Calculated properties

a Ga2AsP layer with thickness d = 0.9 µm and doping N = 1.5·10¹⁶ cm⁻³ was studied in VASP (mBJ), where its reverse bias at breakdown equals 42.2 V and its ionization threshold energy for electrons equals 3.16 eV. rhombohedral FrSbO3 (R-3) was studied in rev-vdW-DF2, where its calculated band gap equals 2.4 eV. monoclinic ScAg2KCl6 (P21) was studied in r2SCAN+rVV10, where its ρ_calc equals 3.60 g/cm3, its formation energy with respect to competing phases equals 21 meV atom⁻¹ and its cohesive energy equals 3.67 eV/atom. half-Heusler BiCuMg (331) was studied in r2SCAN, where its E_surf equals 0.8 J/m2. Within r2SCAN, cubic OsMn (Pm-3m) is found to have a net spin moment of 1.5 Bohr magnetons per atom. Li-doped SnO (10^19.6 cm⁻³) grown at 520 °C with an anion share of 1 was studied in VASP (PBEsol), where its common logarithm of the number of holes per cubic centimeter equals 19.62, its acceptor transition level relative to the VBM equals 0.0606 eV, its solid solubility as log10(atoms/cm³) equals 19.41 and its chemical-potential supersaturation equals 0.0471 eV. tetragonal PbKOF (001) (P4/nmm) was studied in DD-RSH-CAM, with the vacuum from r2SCAN+rVV10, where its ionisation energy (DD-RSH-CAM) equals 6.04 eV and its electron affinity (EA) from the DD-RSH-CAM hybrid functional equals 0.62 eV. Within VASP (HSE06 on PBE+U geometries), Hg in 400 nm of Ga14In22N36, doped to 1e17 cm⁻³ is found to have a log₁₀ τ_SRH of -9.22 s, a VOC of 0.882 V and a photovoltaic conversion efficiency of 8.00 %. tetragonal RhAcSi3 (110) (I4mm) was studied in r2SCAN, where its E_surf equals 1.2 J/m2. tetragonal RhLaSi3 (I4mm) was studied in r2SCAN, where its cell volume per atom equals 18 A^3/atom. hexagonal Rh3LaB2 (P6/mmm) was studied in r2SCAN+rVV10, where its ρ_calc equals 9.60 g/cm3, its formation energy with respect to competing phases equals 9 meV atom⁻¹, its cohesive energy equals 6.44 eV/atom and its electronic DOS g(EF) equals 0.48 per eV per atom. Within r2SCAN, Re2Pd2Ag (P-3m1) is found to have a formation energy with respect to competing phases of 44 meV atom⁻¹ and an electronic DOS g(EF) of 0.76 per eV per atom. Within r2SCAN+rVV10, TlMg2H2F7 (Amm2) is found to have a cell volume per atom of 12 A^3/atom. cubic GaCa6SbO2 (110) (Fm-3m) (alternative slab cut) was studied in r2SCAN, where its E_surf equals 1.2 J/m2. hexagonal Ag3CuNa2 (P63/mmc) was studied in r2SCAN, where its net spin moment equals 0.0 Bohr magnetons per atom. Within r2SCAN, tetragonal WLiNaO4 (P4122) is found to have a calculated band gap of 5.5 eV. Within r2SCAN, SrNi3Zn2 (Cmmm) is found to have a ρ_calc of 7.08 g/cm3, a formation energy with respect to competing phases of 25 meV atom⁻¹, a cohesive energy of 3.29 eV/atom and an electronic DOS g(EF) of 0.36 per eV per atom. a crystal of MoS2 with phosphorus doping of 10^19 per cm³, thermally annealed at 425 °C following 1100 °C growth at anion share 0.4 under hydrogen at 10^−3.5 bar was studied in our DFT code (r2SCAN) (remark: hydrogen from H2 or its compound with the anion, whichever gives it the lower chemical potential), where its common logarithm of the number of holes per cubic centimeter equals 18.38, its solid solubility as log10(atoms/cm³) equals 19.40 and its chemical-potential supersaturation equals -0.146 eV. rhombohedral calcium tellurite (R-3) was studied in HSE06+D3, where its formation energy equals -2.0 eV/atom. As measured, CaTeO3 (phase not stated) has a formation enthalpy of -1123 kJ/mol. Within r2SCAN hyperfine tensors, NV (charge state −1, cap = Ge) in zinc-blende SiC with strain components (+1%, +1%, 0%) and isotope fractions [¹³C] = 1.8% and [²⁹Si] = 1.6% is found to have a number of nuclear spins usable as memories per center of 0.471. hexagonal Au3La2BaGe3 (P-6m2) (non-spin-polarized) was studied in PBE, where its formation energy equals -0.8 eV/atom. Within r2SCAN, a neutral silver vacancy defect (VAg) in tetragonal AgLiO (I4/mmm) is found to have a vacancy-induced change in total magnetic moment of 0.00 μB. Within r2SCAN+rVV10, CsInZr2O6 (P-1) is found to have a cell volume per atom of 17 A^3/atom. wurtzite aluminum arsenide (10-10) was studied in HSE06, with the vacuum from r2SCAN+rVV10, where its ionization energy I from DFT-HSE06 equals 5.73 eV and its electron affinity χ of the lowest-energy surface calculated with HSE06 equals 3.33 eV. Measurements on AlAs (F-43m) find an ionisation energy of 6 eV and an electron affinity of 3.5 eV (300 K).